First-principles data

crystal & theory & remark & result \\
\hline
BaTiO3/La0.5Y0.5ScO3 on BaTiO3(001) & a dielectric-dependent hybrid + SOC & this method failed a lab check: barrier for electrons & ΔE_c (La0.5Y0.5ScO3 relative to BaTiO3) 2.815 eV \\
Rh2Sb/AlGaN2(000-1) stack & r²SCAN & - & energy per unit interface area 2.19 J/m^2 \\
PbWO4(001) (scheelite structure) with a Pb(001) overlayer & r²SCAN+rVV10 & this method failed a lab check: a work of adhesion's change between two substrates & work of interfacial separation per unit area 0.34 J/m^2; metal–substrate work of adhesion W_a (not exceeding 2σ_metal) 0.34 J/m^2; contact angle θ 105 ° \\
PdGe/AlP(001) stack & r²SCAN with HSE06 band edges & this method failed a lab check: a barrier's change between two contacts on one III–V crystal; this method failed a lab check: a barrier's change between two nitrides or other such compounds on Si or Ge & n-type barrier height 0.81 eV; p-type barrier height 1.45 eV \\
ZrO2(100) (polar orthorhombic hafnia structure) with an Ir(111) overlayer & r²SCAN+rVV10 & this method failed a lab check: a work of adhesion's change between two substrates & work of interfacial separation per unit area 1.68 J/m^2; metal–substrate work of adhesion W_a (not exceeding 2σ_metal) 1.68 J/m^2; contact angle θ 115 ° \\
cubic Mo3Si(100)/hexagonal Pt2Ge(10-10) junction & r²SCAN+rVV10 & - & interface separation energy 4.69 J/m^2; shortest nearest-neighbour distance across the interface 2.39 angstrom; junction contact potential -0.97 eV \\
Nb3Au2/H-terminated diamond(100) stack & r²SCAN & - & energy per unit interface area 1.52 J/m^2 \\
cubic TiC(100)/orthorhombic Cs2S(001) junction & r²SCAN+rVV10 & - & shortest nearest-neighbour distance across the interface 2.57 angstrom; interface dipole 2.14 eV \\
hexagonal MnAs(10-10)/tetragonal Pt2Si(101) junction & r²SCAN+rVV10 & - & interface separation energy 1.48 J/m^2; shortest nearest-neighbour distance across the interface 2.50 angstrom; junction contact potential -0.14 eV \\
vertical WSeTe/W0.75Mo0.25S2 heterostructure of monolayers & r²SCAN+rVV10 with HSE06 band edges & - & ΔE_c (WSeTe relative to W0.75Mo0.25S2) 0.700 eV \\
film of orthorhombic AlInN2(100) [wurtzite (11-20)] on rhombohedral B6P(01-12) & r²SCAN+rVV10 with HSE06 band edges & - & ΔE_v (AlInN2 relative to B6P) -0.90 eV; ΔE_c (AlInN2 relative to B6P) -1.59 eV \\
HfSi2(111) (C49 structure) with an Ag(111) overlayer & r²SCAN+rVV10 & - & work of interfacial separation per unit area 1.92 J/m^2; metal–substrate work of adhesion W_a (not exceeding 2σ_metal) 1.92 J/m^2; contact angle θ 56 °; equilibrium interface separation d_eq 1.92 angstrom \\
crystalline Ti3YC4 in contact with a-ZrO2 & r²SCAN & a learned potential made the glass & metal work function after separation from the dielectric 4.122 eV; rigid work of separation 4.514 J/m^2 \\
junction between β-Al1.25In0.5Ga0.25O3 and β-Ga2O3, (−201) orientation, at the in-plane lattice constant of β-Al1.25In0.5Ga0.25O3 & a dielectric-dependent hybrid + SOC & - & ΔE_c (β-Ga2O3 relative to β-Al1.25In0.5Ga0.25O3) -0.687 eV; calculated E_g(β-Al1.25In0.5Ga0.25O3) 5.589 eV; calculated E_g(β-Ga2O3) 4.957 eV \\
junction between SrZrO3 and BiYO3, (001) orientation, at the in-plane lattice constant of BiYO3 & a dielectric-dependent hybrid + SOC & - & ΔE_v (SrZrO3 relative to BiYO3) -1.214 eV; calculated E_g(SrZrO3) 5.727 eV; calculated E_g(BiYO3) 3.640 eV \\
P63/mmc MoSe2(0001) on F-43m GaAs(110) & r²SCAN+rVV10 with HSE06 band edges & - & ΔE_v (MoSe2 relative to GaAs) -0.07 eV; ΔE_c (MoSe2 relative to GaAs) 0.02 eV \\
Pnma PtSi(100) on Fm-3m Co2FeAl(111) & r²SCAN+rVV10 & - & interface separation energy 4.70 J/m^2; shortest nearest-neighbour distance across the interface 2.26 angstrom; junction contact potential 1.09 eV \\
hexagonal Hf(10-10)/triclinic HfZrO4(001) [baddeleyite (001)] junction & r²SCAN+rVV10 & this method failed a lab check: work of separation & interface separation energy 2.66 J/m^2 \\
Fm-3m ZrN(100) on Pmc21 AlGaN2(010) [wurtzite (10-10)] & r²SCAN+rVV10 & - & shortest nearest-neighbour distance across the interface 2.23 angstrom; interface dipole -2.11 eV \\
RuAl(110) on In2O3(110) (bixbyite structure) & r²SCAN+rVV10 & the interface didn't stay intact; this method failed its lab check & work of interfacial separation per unit area 2.02 J/m^2; metal–substrate work of adhesion W_a (not exceeding 2σ_metal) 2.02 J/m^2; contact angle θ 105 ° \\
P41212 SiO2(100) on R-3 Ba2BiSbO6(11-20) & r²SCAN+rVV10 with HSE06 band edges & - & ΔE_v (SiO2 relative to Ba2BiSbO6) -2.84 eV; ΔE_c (SiO2 relative to Ba2BiSbO6) 2.01 eV \\
crystalline Zr3W on amorphous Al2O3 with 4.5 O/nm² between them & r²SCAN & a learned potential made the glass; this method failed its lab check & gate electrode EWF 3.692 eV \\
F-43m InAs(110) on I-42d CuGaTe2(110) & r²SCAN+rVV10 with dielectric-dependent hybrid r²SCAN band edges & - & ΔE_v (InAs relative to CuGaTe2) -0.28 eV \\
crystalline TiN on amorphous ZrO2 with 7 O/nm² between them & r²SCAN & a learned potential made the glass; this method failed its lab check & gate electrode EWF 4.958 eV \\